Calculated properties

Calculations on a surface Cu atom (bonded to 9 Cu, and to N of the adsorbate; level with the adsorbate-free surface's top heavy atom; one of 3 alike) beside reacted NF3 (split into FN (on Cu) and 2 × F (on Cu)) on clean Cu(111) surface (adsorbed at a surface density of 1.14 × 10¹⁴ per cm²) with r²SCAN on r²SCAN+rVV10 geometries (remark: other products may be lower) yield a net Bader charge of the copper atom in the ground state of 0.22 e, a Cu Bader charge (core-hole state, incl. hole charge) of 0.69 e and a range of initial-state Cu 2p3/2 core-level shifts among like atoms (max − min) of 0.07 eV.
With r²SCAN+rVV10, we obtain for a vacuum-separated HfO2 (111) slab containing 5 cation planes and constructed from the nonpolar orthorhombic structure (space group Pbcn) (2 O removed from each face of the 48 Å² slab cell with 2 F added for each one, indexed using cell edges of 4.9, 5.7 and 5.2 Å) (remark: not checked against measurements) an effective coordination number (ECoN) of cation layer 1, counted from the surface (average of the two surfaces) of 5.4, an effective coordination number (ECoN) of cation layer 2, counted from the surface (average of the two surfaces) of 5.8 and an effective coordination number (ECoN) of cation layer 3, counted from the surface (average of the two surfaces) of 5.9.
Calculations on the Ru(10-12) surface vacancy (hcp phase) (lowest-energy termination, no surface reconstruction) with PBEsol + transition-state theory with r²SCAN vibrations (remark: the same calculation in r2SCAN missed its lab check on pure metals' adatoms) yield a log10 of the defect diffusion coefficient in cm²/s at 300 °C perpendicular to [010] of -21.3, a log10 of the surface mass-transport diffusion coefficient δD across [010] in cm³/s at 100 °C of -51.9, a log10 of the surface mass-transport diffusion coefficient δD across [010] in cm³/s at 300 °C of -36.6 and a log10 of the surface mass-transport diffusion coefficient δD across [010] in cm³/s at 400 °C of -32.4.
Calculations on diffusion of the Al vacancy along the metastable form of the Σ5 (310)[001] symmetric tilt grain boundary in θ-CuAl2 with r2SCAN (remark: not checked against measurements; metastable, as the host can rebuild around the defect) yield an E_seg relative to the same defect in bulk CuAl2 (negative = bound) of -0.94 eV.
Calculations on a Zn atom (bonded to 5 O at 1.96 to 2.47 Å) in amorphous indium gallium zinc oxide with an atomic ratio of In:Ga:Zn = 4:2:3 (defect-free, melt-quenched sample 6) with r²SCAN with semicore states (remark: such values missed their lab check; a learned potential made the glass) yield a ⁶⁷Zn quadrupole coupling constant (C_Q) of 13.0 MHz.
With binary-encounter-Bethe (BEB) theory on Hartree-Fock orbitals with an ωB97M-V threshold, we obtain for gaseous Te(SiMe3)2 (name: bis(trimethylsilyl)tellurium) (remark: not checked against measurements) a peak total electron-impact ionisation cross-section of 29.3 Å² and a peak position of the electron-impact ionization cross section of 66 eV.
Calculations on the reaction Hf-O + H2O → Hf-OH + H-O of one molecule with one Hf-O bond in Hf2Si2O5N2 in the amorphous state (local environment of one bond selected as typical: 2.11 Å long, 4 O and 2 N on the attacked Hf, 1 Si and 2 Hf on the outgoing O, whose other bonds lie at 97° and 100° to it) with r²SCAN on r²SCAN+rVV10 geometries (remark: not checked against measurements; a learned potential made the glass; other bonds change too; the search is unsure in glasses with a metal) yield an encounter complex energy relative to the infinitely separated molecule and glass of -0.40 eV.
With scalar-relativistic r²SCAN, we obtain for a free pair of neutral iron and cesium atoms (lowest-energy electronic state found) a ΔE from the lowest to the next-lowest electronic configuration found at R = 2.6 Å of 0.12 eV.